r²SCAN run on Zr6ON2(113) surface (Pnnm) finished: surface energy = 1.83 J/m2